First-principles data

crystal  symmetry  system  method  remark  result
La2MnO4  I4/mmm  -  LDA  -  magnetic moment 0.5 μB/atom
Fe6Co2MnNi  P4mm  -  mBEEF  -  density of electronic states g(E) within roughly 0.2 eV on either side of the Fermi level 0.599 states/eV per atom; spin polarization P close to the Fermi level -15.32 %; maximum site-projected spin moment 2.928 Bohr magnetons
Na2IrF6  P-31m  -0.5% biaxial strain in the (0001) plane  r²SCAN  -  magnetic moment 0.1 μB/atom
Mo₃TaO₈  No. 148  fixed TaRu₃O₈ cell  HSE  -  density of electronic states g(E) within roughly 0.4 eV on either side of the Fermi level 0.145 states/eV per atom; spin polarization P close to the Fermi level 99.97 %
Ni₃GeS₄  No. 25  -  GGA-PBEsol  -  density of electronic states g(E) within roughly 0.4 eV on either side of the Fermi level 0.725 states/eV per atom; ΔE vs. I4̄2m order 27.54 meV/atom
Rh2CoBi  I4/mmm  spins parallel  HSE12s  -  density of electronic states g(E) within roughly 0.4 eV on either side of the Fermi level 0.263 states/eV per atom; spin polarization P close to the Fermi level -0.30 %; maximum site-projected spin moment 2.511 Bohr magnetons
Fe₅Ta₄Ti  No. 123  biaxially strained by +2.4% in the (001) plane  GGA-PBEsol  -  V/N 14 Å³/atom
ZnHg₂MgTe₄  No. 25  -  GGA-PBEsol  without LO-TO splitting  highest Γ-point phonon frequency 249 1/cm
Hg₃CoTi₄  No. 123  fixed Ti₄CoZn₃ cell  r²SCAN  -  density of electronic states g(E) within roughly 0.2 eV on either side of the Fermi level 1.092 states/eV per atom; elastic constant C11 278.6 GPa; elastic constant C12 237.7 GPa; elastic constant C13 253.0 GPa; elastic constant C33 278.9 GPa; elastic constant C44 -407.9 GPa
Ca₃GeO₅  No. 215  -  HSE  -  V/N 14 Å³/atom
Ge2Sn2STe3  Pmmm  -  PET-OMAD-S (machine-learned potential)  -  bulk modulus K 51 GPa
CdPbSSe  No. 166  -  r²SCAN  -  E_form -0.7 eV atom⁻¹
C₄H₇BrAtNS₂  No. 9  -  GGA-PBEsol  doubtful: the cell isn't fully relaxed  E_form -0.2 eV atom⁻¹
HgCu₂GeSe₂Te₂  No. 38  -  SG4  doubtful: it includes the strain energy of another functional's geometry  E_form -0.1 eV atom⁻¹
Fe₄LaCaSi₄  No. 123  fixed CaLaFe₄Ge₄ cell  MS-PBEl  -  density of electronic states g(E) within roughly 0.2 eV on either side of the Fermi level 0.888 states/eV per atom
Al₅RhTi₂  No. 12  -  LDA  -  density of electronic states g(E) within roughly 0.2 eV on either side of the Fermi level 0.584 states/eV per atom
PtSrP₆  No. 12  -  PET-OMat-S (machine-learned potential)  -  V/N 22 Å³/atom
UFeS3  Cmcm  -  LDA  -  magnetic moment 0.4 μB/atom
In₄C₂SSe  No. 82  -  M06-SX  -  computed E_gap 1.4 eV
PtHfS₄  No. 164  -  HSE06+D3  -  V/N 21 Å³/atom
CaGeSeO₆  No. 149  -  r²SCAN  -  V/N 12 Å³/atom
Sc₂GeI₂  No. 166  -  r2SCAN+D3(BJ)  -  computed lowest direct band-gap energy E_dir 0.861 eV
SmAgSe₂  No. 166  fixed NaSmSe₂ cell  r²SCAN  doubtful: the cells may be in different spin or electronic states, so their differences needn't come from the stated change  density of electronic states g(E) within roughly 0.2 eV on either side of the Fermi level 1.476 states/eV per atom; mean Fermi speed 0.951 10⁵ m/s; spin polarization P close to the Fermi level 79.02 %
ZrTaNi2Ge4  P4mm  -  PBEsol+DMFT  -  computed E_gap 0.0 eV